[transition-state theory on optB88-vdW//r2SCAN+rVV10 (no better than guessing on published processes)] bare Ru(0001) surface relative to amorphous TiO₂ with 4.1 OH nm⁻², initial uptake of tricarbonyl(trimethylenemethane)ruthenium after the inhibitor acetylacetone (enol) (100 Pa; a layer with a one-molecule gap in each cell wherever it stays), partial pressure of the precursor: 10 Pa (remark: r2SCAN+rVV10 missed its lab check on sticking probabilities; first steps on ideal surfaces, not a film's selectivity; one patch of a glass that a learned potential made; the limits are for a further step that takes 1 s or no time; this approach missed its lab check on selectivity; uptake on Ru(0001) is rough): lower limit of log10 of the uptake rate on Ru(0001) over that on TiO2 (150 °C) = 6.7, upper limit of log10 of the uptake rate on Ru(0001) over that on TiO2 (150 °C) = 10.5